Computed values

Intact adsorbed benzotriazole on hydroxyl-covered monoclinic ZrO2(-111) with a bridging OH density of 4.5 × 10¹⁴ cm⁻² (coverage 0.75 per nm²) was studied in r2SCAN on r2SCAN+rVV10 geometries (remark: at best metastable, as a reacted form is lower; a bond of the surface opens), where its adsorbate-induced VL shift vs. the surface before adsorption equals -0.49 eV.

Within r2SCAN meta-GGA, an O vacancy near the interface of SiO2 on Si(001) (model 3) (5.7 Å into the amorphous SiO2 from interface 1, total charge +1, reaction: Si-H-Si → Si-Si + H on a nearby anion) (remark: one path at one site in one model; only H's modes are counted; not checked against measurements) is found to have a change in forward barrier height due to zero-point energy, for hydrogen of -0.051 eV, a ZPE(TS) − ZPE(initial state), D isotope of -0.036 eV, a ZPE correction to the reverse activation energy (H) of -0.142 eV, a zero-point correction to the reverse barrier with deuterium of -0.101 eV, a zero-point energy of the products minus that of the reactants, with hydrogen of 0.091 eV and a zero-point energy correction to the reaction energy, with deuterium of 0.065 eV.

Within HISS, the point defect V(W) in tungstenite (WS2) (P63/mmc) (net spin 1 μB at charge -1 and 2 μB at charge -2) (remark: the spin is unsure; an unsure charge correction; such values missed their lab check) is found to have a lattice relaxation energy in charge state -1, starting from the relaxed structure of charge state -2 of 0.07 eV, an electron–phonon coupling strength (Huang–Rhys factor) in charge state -1, from the geometry of charge state -2 of 3.4, an effective vibrational quantum ħΩ at charge -1 along the generalized coordinate Q between charge states -1 and -2 of 20 meV, a lattice relaxation energy in charge state -2, starting from the relaxed structure of charge state -1 of 0.06 eV, an electron–phonon coupling strength (Huang–Rhys factor) in charge state -2, from the geometry of charge state -1 of 3.4 and an effective vibrational quantum ħΩ at charge -2 along the generalized coordinate Q between charge states -1 and -2 of 18 meV.

Within r2SCAN+rVV10, a shorted capacitor of tetragonal (P4mm) BaTiO3 (001) on SrO-ended SrRuO3(001) and under TiN(001) (17 cation planes thick, ending in TiO2, cubic perovskite SrRuO3 and rock-salt TiN strained to fit the film, abrupt single-domain model, polarized away from the top interface, reached by spontaneous reversal from the opposite polarity, at the interface that the polarization points away from) (remark: not checked against measurements; the top electrode is strained by up to 6.1%) is found to have a vertical distance between the outermost film cations and the electrode's surface plane of 2.22 Å, a buckling of the first electrode layer of 0.22 Å, a Bader charge summed over the near half of the electrode, per interface area of 2.46 e/nm², an average Bader charge per O atom in the film's outermost O layer of -1.28 e and a max. height of film O above the film's terminating cation layer of 0.18 Å.